Calculated properties

compound; symmetry; case; method; remark; result
isolated Hf adatom on Rh(110); -; -; RPBE; "the same calculation in r2SCAN+rVV10 missed its lab check on metal adatoms; the adatom is metastable, as it's lower once it enters or rearranges the surface"; adsorption energy from the free atom (negative if bound) -7.438 eV
amorphous HfO2 on single-layer WS2; -; "O atom (bonded to 3 Hf at 2.04 to 2.23 Å; 4.4 Å from the defect's centre; 6.6 Å into the amorphous HfO2 from the interface) at an O vacancy (charge +2; 5.2 Å into the amorphous HfO2 from the interface) in a stack"; HSE06 ΔSCF on HSE06+D3(BJ) geometries; "atoms' shifts narrowly missed their lab check; one small model of the interface; includes a wider rearrangement of the stack"; core-level O 1s binding-energy shift (relative to the same atom without the defect) 0.88 eV
the intermediate in the aqueous cleavage of the Sn-O bond of SnF3-OSn(OH)3 (a cluster model of SnO2) by HF; -; "3 further explicit waters, etchant at 1 mol/L, a path on which the metal first binds the new group; at this point: with the bond whole and a new group other than water on the metal"; B3LYP-D4/C-PCM; -; Sn-O distance (bond to the leaving group) 2.094 Å
α-quartz SiO2; P3221; C on Si's site next to interstitial Na, charge 0, spin 1/2, about C1 symmetry, nucleus: C with 3 O at 1.32 to 1.38 Å, part of the defect and with the most spin; r2SCAN on HSE06 geometries; in a test radical the isotropic part was over 25% off the all-electron value; "isotropic ¹³C hyperfine coupling a 520 MHz; axial ¹³C hyperfine coupling b (A∥ = a + 2b) 74.2 MHz"
gaseous ScEt2(NH2); -; name: amidodiethylscandium; binary-encounter-Bethe (BEB) theory on Hartree-Fock orbitals with an ωB97M-V threshold; not checked against measurements; "total electron-impact ionization cross section at 10 eV 0.523 Å²; total electron-impact ionization cross section at 12 eV 1.49 Å²; total electron-impact ionization cross section at 15 eV 3.26 Å²; total electron-impact ionization cross section at 20 eV 7.13 Å²; total electron-impact ionization cross section at 30 eV 12.6 Å²; total electron-impact ionization cross section at 50 eV 17.0 Å²"
reaction AlH2(N(CH3)2)* → AlH(N(CH3)2)* + H* on Al/Cu-terminated θ-CuAl2(101); -; -; rev-vdW-DF2; this method missed its lab check; "activation barrier from the adsorbed reactant 0.37 eV; energy of the transition state relative to the gas-phase reactant -1.62 eV"
Al(C2H5)2Cl* on Al-terminated D0₂₃ (tI16) ZrAl3(110); -; -; rev-vdW-DF2; "this method missed its lab check; some starts fell apart, so it may be short-lived"; "adsorption energy (negative if bound) -1.64 eV; formation energy (against Al(s), CH4(g), HCl(g) and H2(g)) 0.09 eV"
Ta; Im-3m; S trapped at a vacancy, S next to 5 Ta, including the vacancy's formation, S taken from S2 gas; PBEsol on rescaled r2SCAN geometries; not checked against measurements; "solution energy (without zero-point energy) -0.69 eV; solution energy (with zero-point energy from r2SCAN) -0.67 eV"
O vacancy near the interface of monoclinic ZrO2(001) on amorphous SiO2; -; d = 0.8 Å from interface 2 into the monoclinic ZrO2 layer, site with 2 Zr nearest neighbours; HSE06; one site in one model; "net spin moment (charge state -1) 1 μB; shortest distance across the vacancy, Zr-Zr (charge state -1) 3.18 Å; largest Hirshfeld spin of one atom, on Zr (charge state -1) 0.54 μB"
SiH3CH3 on Si-terminated tetragonal MoSi2(112) with 6.5 preadsorbed Br atoms per nm²; -; 1.24 nm² of surface per periodic cell; rev-vdW-DF2; "this method missed its lab check on clean surfaces; the surface itself rearranges; the layer has a lower arrangement that the search missed"; "adsorption energy (negative if bound) -0.29 eV; change in adsorption energy from the clean surface (positive if weaker) 0.03 eV"
wurtzite GaN; P63mc; Mn on Ga's site next to a vacancy of N, charge -1, spin 2, about C1 symmetry, nucleus: Ga with 4 N at 1.92 to 1.96 Å, 5.36 Å from the atom with the most spin; DD-PBE0 on HSE06 geometries; may be spin-contaminated; "quadrupole coupling eQVzz/h of ⁶⁹Ga -5.86 MHz; net spin on the atom (in its Voronoi cell) -0.006 electrons"
chlorine incorporated in place of oxygen in an amorphous oxide of In, Ga and Zn in the atomic ratio 2:3:1; -; -; DD-PBE0; "a learned potential made the glass; not checked against measurements; the sites that gave a value needn't be typical"; standard deviation over sites of the Fermi level, counted upwards from the conduction band minimum, at which the ion takes two electrons and parts into a neutral O vacancy and a distant ion (charge +1) 0.44 eV
reaction Al(CH3CH(CH2)CH3)2(iPr-amd)* → Al(CH3CH(CH2)CH3)2* + iPr-amd* on Al/Cu-terminated η2-CuAl(001) (axes b < c < a); -; iPr-amd: N,N'-diisopropylacetamidinate; optB88-vdW//rev-vdW-DF2; this method puts whole depositions too far uphill; reaction energy (each species adsorbed separately) -0.45 eV
fluorine incorporated in place of oxygen in an amorphous oxide of In, Ga and Zn in the atomic ratio 4:2:3; -; on the oxygen site formerly bound to gallium at 1.88 Å, zinc at 2.05 and 2.06 Å and indium at 2.41 Å; HSE06; "a learned potential made the glass; not checked against measurements; one site in one model"; Fermi level, counted upwards from the conduction band minimum, at which the ion takes two electrons and parts into a neutral O vacancy and a distant ion (charge +1) 0.62 eV
amorphous 4:1:1 indium-gallium-zinc oxide; -; "Ga atom (bonded to 4 O; 3.14 Å from the defect) at interstitial H (charge -1; as H on metal; nearest metals Ga at 1.6 Å, Zn at 1.8 Å, In at 2.5 Å, Zn at 2.7 Å and Ga at 3.1 Å)"; r²SCAN; "such values missed their lab check; a learned potential made the glass; usually not the lowest form at this charge; includes a lasting rearrangement of the glass; the sign means little, as η is near 1"; "quadrupole coupling C_Q of ⁷¹Ga -12.0 MHz; field-gradient asymmetry η 0.98"
4H-SiC (0001) bearing a single OH on each uppermost Si atom; -; ordered monolayer of the silanetriol C12H12O3Si (O-H* + R-Si(OH)3 → O-Si(OH)2R* + H2O, R = biphenyl-4-yl); optB88-vdW on rev-vdW-DF2 geometries; "this kind of calculation missed its lab check; on the hexagonally stacked one of this polytype's two terraces; the silanes aren't cross-linked; at one density or more, a packing that reacted further is lower, so the layer may not last"; packing density with the lowest energy per molecule (out of 3.49, 4.07 and 4.88) 3.49 molecules/nm²
fluorinated α-phase Al2O3(1-102) with terminal F at 8.2 nm⁻² and bridging F at 8.2 nm⁻²; -; "Hf atom (in Cl3Hf; bonded to 3 Cl, and to 2 F of the surface) of reacted HfCl4 (split into Cl3Hf (on F) and Cl (on Al)), at a coverage of 0.82/nm²"; PBEsol ΔSCF on r2SCAN+rVV10 geometries; "its lab check passed, but had no case like this; the surface is metastable, as it has a lower form; its calibration, in a metal, may not carry over; other products may be lower; less sure for a transition metal in a compound"; core-level Hf 4f7/2 binding energy (from the vacuum level of the adsorbate-free surface, calibrated to one measured line) 25.76 eV
monoclinic HfO2; P21/c; vacancy of Hf next to interstitial H, net spin 1 μB at charge -2 and 0 μB at charge -3; HISS; "one charge is never the lowest (negative U); such barriers missed their lab check, and real ones can be far lower"; "classical capture barrier from the configuration-coordinate curves (electron capture at charge -2) 1.47 eV; Marcus capture barrier (electron capture at charge -2) 1.12 eV"
tetragonal SrTiO3(001) (SrO termination), clean at the outset, carrying 9.9 adsorbed HCl per nm²; -; simulation cell with a 1.21 nm² cross-section parallel to the surface; RPBE//r2SCAN+rVV10; a rebuilt layer, which a real surface needn't reach; shift of the vacuum level from the unmodified surface (against the potential deep in the slab) 4.30 eV
TiSi2O6 with an amorphous structure; -; one Kr atom, at one cell's bottleneck, in a ring of 2 Ti, 4 Si and 6 O atoms, centred 2.2 Å from the nearest atom of the undisturbed glass, closest contact Kr to O 2.73 Å, at the transition state; r2SCAN+rVV10; "a learned potential made the glass; bonds of the glass change"; "harmonic wavenumber of the guest with the glass held still (highest mode) 190 cm-1; harmonic wavenumber of the guest with the glass held still (2nd highest mode) 160 cm-1"
amorphous 3:1:2 indium-gallium-zinc oxide; -; "O atom (bonded to 3 In and 1 Zn; 2.70 Å from the defect) at an O vacancy with one H 2.3 Å away (charge -1; as H on metal; the missing O was bonded to 3 In and 1 Ga; the metals nearest to the vacant site are Ga at 1.8 Å, In at 2.1 Å, In at 2.3 Å, In at 2.7 Å and Zn at 3.0 Å)"; LAK on r2SCAN geometries; "such values missed their lab check; a learned potential made the glass; the structure isn't a minimum in HSE06; it may ionize in a larger cell; metals trap two of the electrons, and in HSE06 such forms are almost never as stable as charge +1"; quadrupole coupling C_Q of ¹⁷O 1.62 MHz
extra O atom at an interstitial site near the amorphous HfO2/amorphous InGaZnO4 interface; -; 6.1 Å into the amorphous InGaZnO4 from interface 1, bonded to 1 In + 1 O + 1 Zn at charge 0, bonded to 3 Ga + 1 In at charge -2, Fermi level at the VBM of amorphous InGaZnO4, against O2 molecules; HSE06; "one site in one model; not checked against measurements"; "formation energy (charge 0) 1.34 eV; formation energy (charge -1) 4.02 eV; formation energy (charge -2) 5.08 eV"
gallium arsenide; #216; substitutional Ge on the Ga site at the Ga core of a Lomer dislocation, Burgers vector 1/2⟨110⟩, line along ⟨110⟩, glide plane (001), core structure: 5/7 ring, one defect per 16.0 Å of line; r²SCAN; the crystal between the cell's cores is strongly sheared; "distance from Ge to its nearest atom (in the bulk, charge +1) 2.46 Å; Löwdin charge of Ge (in the bulk, charge +1) 0.25 e"
amorphous InGaZnO4 with a surface OH density of 6.9 nm⁻²; -; "F atom (in F4W; bonded to W) of the adsorbed product of the step O-H* + O-WF5* → (O)2WF4* + HF (earlier: WF6 binds at O-H and loses F as HF), at a coverage of 0.86/nm²"; HSE06 ΔSCF on r2SCAN+rVV10 geometries; "its lab check passed, but had no case like this; one small patch, and a learned potential made the glass; the surface is metastable, as it has a lower form; the product may have lower forms; less sure, as electrons probably drifted into a level that the hole pulls down"; core-level F 1s binding energy (from the vacuum level of the adsorbate-free surface, calibrated to one measured line) 690.68 eV